DFT results

rev-vdW-DF2 predicts that the band of the O-H stretch of weakly hydrogen-bonded OH bonded to Si (one mode per cell) at the reacting site before the step Zn-O-H* + Hf(NMe2)4 → Zn-O-Hf(NMe2)3* + HNMe2 (earlier: ZnMe2 binds at O-H and loses Me as CH4, then H2O replaces the grafted group's Me with OH, releasing CH4) on α-cristobalite SiO$_{2}$(101) surface with 4.9 single silanol groups per nm² (in-plane cell area of 1.6 nm²) has a mean length of the stretching bonds of 0.980 Å. RPBE on rescaled PBEsol geometries gives the (2$\bar{1}$$\bar{1}$0) surface of Co (space group No. 194) (miscut from (10$\bar{1}$0), no reconstruction, short first interlayer spacing on the terrace, second-lowest-energy step-edge termination (PBEsol), minimum coordination number 5 at Co) (remark: not checked against measurements) a work function of 3.9 eV. Experiment gives Co (phase not stated) a work function of 5 eV (clean surface in vacuum). r2SCAN on HSE06 geometries predicts that Sr on Hf's site next to a vacancy of O in HfO2 (space group Pca21) (charge +1, spin 1/2, on the O site with 3 Hf at a mean 2.10 Å, about C1 symmetry, nucleus: O with 3 Hf at 2.07 to 2.81 Å, 1 O at 2.19 Å and 1 Sr at 2.67 Å, with the most spin) (remark: this charge is never the stable one; the electron may be partly the host's own; in a test radical the isotropic part was over 25% off the all-electron value) has an isotropic ¹⁷O hyperfine coupling a of -76.1 MHz and an axial ¹⁷O hyperfine coupling b (A∥ = a + 2b) of -77.0 MHz. hybrid DFT (HSE06) predicts that the point defect Cu$_{Ti}$ in rutile O$_{2}$Ti (space group No. 136) (N↑ − N↓ equivalent to 4 μB at q = +1 and 3 μB at q = 0) (remark: the same atoms are lower as another defect; depends on the cell's size; the host also self-traps holes; from an extrapolated curve; such barriers missed their lab check, and real ones can be far lower) has a classical capture barrier from the configuration-coordinate curves (hole capture at charge 0) of 0.14 eV and a Marcus capture barrier (hole capture at charge 0) of 0.12 eV.